Simulation summary

We ran HSE06 ΔSCF on r2SCAN+rVV10 geometries on a surface Ga atom (bonded to 3 As, and to C of the adsorbate; 0.3 Å below the adsorbate-free surface's top heavy atom) beside intact adsorbed MgCp2 on bare, unpassivated (110) GaAs (adsorbate coverage of 0.74 per nm²) (remark: its lab check passed, but had no case like this; partly dissociated, with a bond stretched by over 18%) and found that its Ga 2p3/2 relative binding energy (substrate line set to zero) is -0.07 eV.
We ran HSE06 ΔSCF on r2SCAN+rVV10 geometries on a surface Ga atom (bonded to 3 N, and to C of the adsorbate; 0.1 Å above the adsorbate-free surface's top heavy atom) beside intact adsorbed AlMe3 on bare, unpassivated (10-10) GaN (adsorbate coverage of 1.01 per nm²) (remark: its lab check passed, but had no case like this; partly dissociated, with a bond stretched by over 18%; at best metastable, as a reacted form is lower) and found that its Ga 2p3/2 relative binding energy (substrate line set to zero) is -0.23 eV.
When a Ga atom (in C4H10Ga; bonded to 2 C, and to 2 O of the surface) of reacted GaEt3 (split into C4H10Ga (on O) and C2H5 (on Ga)) on bare (010)-oriented β-Ga2O3 surface (adsorbate coverage of 0.73 per nm²) is calculated with HSE06 ΔSCF on r2SCAN+rVV10 geometries (remark: its lab check passed, but had no case like this; the surface is metastable, as it has a lower form; other products may be lower), the Ga 2p3/2 relative binding energy (substrate line set to zero) is -0.31 eV.